Crystal; Space group; Method; Result
Zr₃Sr₅F₂₂; P2₁2₁2; r2SCAN; "effective e33 along the optimum direction 0.02 C m⁻²; effective d33 along the optimum direction 0.2 pC/N; maximum shear piezoelectric coefficient d 3.0 pC/N; absolute value of the hydrostatic piezoelectric modulus dh 0.0 pC/N; maximum g33 over all directions 2.7 mV m/N; (k_t²)_max 0.0 %"
ZnO; P63mc; r2SCAN; "effective e33 along the optimum direction 1.12 C m⁻²; effective d33 along the optimum direction 9.2 pC/N; maximum shear piezoelectric coefficient d 13.8 pC/N; absolute value of the hydrostatic piezoelectric modulus dh 0.0 pC/N; maximum g33 over all directions 93.1 mV m/N; (k_t²)_max 6.2 %"
BaS₃; P2₁2₁2; r2SCAN+rVV10 and r2SCAN; "effective e33 along the optimum direction 0.04 C m⁻²; effective d33 along the optimum direction 1.3 pC/N; maximum shear piezoelectric coefficient d 3.7 pC/N; absolute value of the hydrostatic piezoelectric modulus dh 0.0 pC/N; maximum g33 over all directions 12.7 mV m/N; (k_t²)_max 0.0 %"
Zn₃TeSe₂; Cc; r2SCAN+rVV10 and r2SCAN; "effective e33 along the optimum direction 0.01 C m⁻²; effective d33 along the optimum direction 0.1 pC/N; maximum shear piezoelectric coefficient d 0.2 pC/N; absolute value of the hydrostatic piezoelectric modulus dh 0.1 pC/N; maximum g33 over all directions 0.9 mV m/N; (k_t²)_max 0.0 %"
Zr₃SiO₈; I4̄2m; r2SCAN; "effective e33 along the optimum direction 2.62 C m⁻²; absolute value of the hydrostatic piezoelectric modulus dh 0.0 pC/N; maximum g33 over all directions 208 mV m/N; (k_t²)_max 11.6 %; highest electromechanical coupling k² in the thickness-shear mode 85.5 %; maximum e31,f of a clamped film 9.99 C m⁻²"
BeCdSe₂; Pmn2₁; r2SCAN; "effective e33 along the optimum direction 0.11 C m⁻²; effective d33 along the optimum direction 1.7 pC/N; maximum shear piezoelectric coefficient d 3.3 pC/N; absolute value of the hydrostatic piezoelectric modulus dh 0.9 pC/N; maximum g33 over all directions 21.1 mV m/N; (k_t²)_max 0.2 %"
NbHfO₄; I4₁md; PBEsol+U; "effective e33 along the optimum direction 0.21 C m⁻²; effective d33 along the optimum direction 0.7 pC/N; maximum shear piezoelectric coefficient d 1.4 pC/N; absolute value of the hydrostatic piezoelectric modulus dh 0.8 pC/N; maximum g33 over all directions 2.4 mV m/N; (k_t²)_max 0.0 %"
BaSi₄O₉; P6̄c2; r2SCAN; "effective e33 along the optimum direction 0.00 C m⁻²; effective d33 along the optimum direction 0.0 pC/N; maximum shear piezoelectric coefficient d 0.0 pC/N; absolute value of the hydrostatic piezoelectric modulus dh 0.0 pC/N; maximum g33 over all directions 0.4 mV m/N; (k_t²)_max 0.0 %"
Ba₅B₃O₉CN; C222₁; r2SCAN; "effective e33 along the optimum direction 0.11 C m⁻²; effective d33 along the optimum direction 2.3 pC/N; maximum shear piezoelectric coefficient d 13.6 pC/N; absolute value of the hydrostatic piezoelectric modulus dh 0.0 pC/N; maximum g33 over all directions 21.5 mV m/N; (k_t²)_max 0.1 %"
MnZn₃O₄; Pmn2₁; r2SCAN+U and HSE06; "effective e33 along the optimum direction 1.26 C m⁻²; effective d33 along the optimum direction 14.1 pC/N; maximum shear piezoelectric coefficient d 19.5 pC/N; absolute value of the hydrostatic piezoelectric modulus dh 0.1 pC/N; maximum g33 over all directions 131 mV m/N; (k_t²)_max 9.0 %"
VTaBaO₆; P3; r2SCAN; "effective e33 along the optimum direction 0.59 C m⁻²; effective d33 along the optimum direction 8.4 pC/N; maximum shear piezoelectric coefficient d 16.6 pC/N; absolute value of the hydrostatic piezoelectric modulus dh 4.1 pC/N; maximum g33 over all directions 45.2 mV m/N; (k_t²)_max 1.5 %"
TeS; P1; r2SCAN+rVV10 and r2SCAN; "effective e33 along the optimum direction 1.46 C m⁻²; effective d33 along the optimum direction 101 pC/N; maximum shear piezoelectric coefficient d 182 pC/N; absolute value of the hydrostatic piezoelectric modulus dh 31.3 pC/N; maximum g33 over all directions 359 mV m/N; (k_t²)_max 35.6 %"
IrLaSbO₆; P312; PBEsol+U; "effective e33 along the optimum direction 0.28 C m⁻²; effective d33 along the optimum direction 3.4 pC/N; maximum shear piezoelectric coefficient d 7.6 pC/N; absolute value of the hydrostatic piezoelectric modulus dh 0.0 pC/N; maximum g33 over all directions 22.9 mV m/N; (k_t²)_max 0.2 %"
AgBC4N4; P-43m; r2SCAN; "effective e33 along the optimum direction 0.05 C m⁻²; absolute value of the hydrostatic piezoelectric modulus dh 0.0 pC/N; (k_t²)_max 0.2 %; maximum e31,f of a clamped film 0.06 C m⁻²; highest figure of merit for piezoelectric energy harvesting 0.1 GPa"
TlSb₄F₁₃; I4̄; r2SCAN; "effective e33 along the optimum direction 0.72 C m⁻²; absolute value of the hydrostatic piezoelectric modulus dh 0.0 pC/N; maximum g33 over all directions 219 mV m/N; (k_t²)_max 6.1 %"
MgEuH₄; Cmc2₁; r2SCAN and HSE06; "effective e33 along the optimum direction 0.62 C m⁻²; effective d33 along the optimum direction 20.1 pC/N; maximum shear piezoelectric coefficient d 24.3 pC/N; absolute value of the hydrostatic piezoelectric modulus dh 6.1 pC/N; maximum g33 over all directions 184 mV m/N; (k_t²)_max 6.5 %"
CdInPS; R3m; r2SCAN+rVV10 and r2SCAN; "effective e33 along the optimum direction 0.28 C m⁻²; effective d33 along the optimum direction 3.6 pC/N; maximum shear piezoelectric coefficient d 5.6 pC/N; absolute value of the hydrostatic piezoelectric modulus dh 0.6 pC/N; maximum g33 over all directions 37.7 mV m/N; (k_t²)_max 0.7 %"
kilchoanite (Ca₃Si₂O₇); -; r2SCAN; "effective e33 along the optimum direction 0.32 C m⁻²; effective d33 along the optimum direction 3.6 pC/N; maximum shear piezoelectric coefficient d 7.7 pC/N; absolute value of the hydrostatic piezoelectric modulus dh 0.5 pC/N; maximum g33 over all directions 44.2 mV m/N; (k_t²)_max 0.9 %"
CuH₁₀C₁₀P₂O₂I; C2; r2SCAN+rVV10 and r2SCAN; "effective e33 along the optimum direction 0.11 C m⁻²; effective d33 along the optimum direction 5.2 pC/N; absolute value of the hydrostatic piezoelectric modulus dh 3.1 pC/N; maximum g33 over all directions 139 mV m/N; maximum e31,f of a clamped film 0.05 C m⁻²; highest figure of merit for piezoelectric energy harvesting 0.07 GPa"
ZnMgTe₂; Pmn2₁; r2SCAN+rVV10 and r2SCAN; "effective e33 along the optimum direction 0.12 C m⁻²; effective d33 along the optimum direction 2.4 pC/N; maximum shear piezoelectric coefficient d 4.1 pC/N; absolute value of the hydrostatic piezoelectric modulus dh 0.1 pC/N; maximum g33 over all directions 30.6 mV m/N; (k_t²)_max 0.2 %"
AlLaCaO₄; I4mm; r2SCAN; "effective e33 along the optimum direction 2.41 C m⁻²; effective d33 along the optimum direction 19.4 pC/N; maximum shear piezoelectric coefficient d 20.3 pC/N; absolute value of the hydrostatic piezoelectric modulus dh 3.9 pC/N; maximum g33 over all directions 89.1 mV m/N; (k_t²)_max 13.3 %"
Ga₃LaBaO₇; Cmm2; r2SCAN; "effective e33 along the optimum direction 0.56 C m⁻²; effective d33 along the optimum direction 7.1 pC/N; maximum shear piezoelectric coefficient d 15.9 pC/N; absolute value of the hydrostatic piezoelectric modulus dh 2.4 pC/N; maximum g33 over all directions 66.1 mV m/N; (k_t²)_max 2.1 %"
CdMg₃Te₄; P4̄3m; r2SCAN+rVV10 and r2SCAN; "effective e33 along the optimum direction 0.16 C m⁻²; effective d33 along the optimum direction 4.2 pC/N; maximum shear piezoelectric coefficient d 7.2 pC/N; absolute value of the hydrostatic piezoelectric modulus dh 0.0 pC/N; maximum g33 over all directions 58.6 mV m/N; (k_t²)_max 0.5 %"
FeP₄; C222₁; r2SCAN; "effective e33 along the optimum direction 0.12 C m⁻²; effective d33 along the optimum direction 0.7 pC/N; maximum shear piezoelectric coefficient d 2.9 pC/N; absolute value of the hydrostatic piezoelectric modulus dh 0.0 pC/N; maximum g33 over all directions 3.6 mV m/N; (k_t²)_max 0.0 %"